Calculated properties

According to r2SCAN+rVV10, the band of the rock of CH2 bonded to C and Zn (mixed with the motion of the slab's own bonds; one mode per cell) at the reacting site after the step O-SiMe3* + ZnEt2 → O-ZnEt* + SiMe3Et (earlier: SiMe3(NMe2) binds at O-H and loses NMe2 as HNMe2) on hydroxylated α-cristobalite SiO2(101) (single silanols, 4.9 OH/nm²) (cell area 1.6 nm²) (remark: the product may have lower forms; less sure, as it couples to atoms that were held) has a contribution of the assigned motion to the band of 46 %.
At the PBEsol ΔSCF on r2SCAN+rVV10 geometries level, a surface Hf atom (bonded to 6 O, and to I of the adsorbate; 3.2 Å below the adsorbate-free surface's top heavy atom) beside reacted SiI4 (split into I3Si (on O) and I (on Hf)) on amorphous HfO2 with 6.7 OH per nm² (coverage 0.84 per nm²) (remark: its lab check passed, but had no case like this; one small patch, and a learned potential made the glass; other products may be lower; less sure for a transition metal in a compound) shows a ΔE_B(Hf 4f7/2) relative to the substrate line of 0.28 eV.
At the rev-vdW-DF2 level, the step Al(C2H5)* → Al* + C2H5* on the Al-terminated NiAl(100) face (remark: this method missed its lab check; the barrier may be too low, as DFT didn't follow the whole path) shows an energy barrier for the surface reaction from the adsorbed initial state of 0.66 eV.
According to B3LYP-D4/C-PCM with no outer waters, aqueous [Co(C3H3O4)(H2O)5]²⁺ (octahedral, singlet, ligand bound by 1 carboxyl O, protonated at carboxyl O; ligand, in any protonation state: malonate) has a d(Co–O_carboxyl) of 1.872 Å, a min. Co–water bond length of 1.904 Å and a longest Co–water bond distance of 1.946 Å.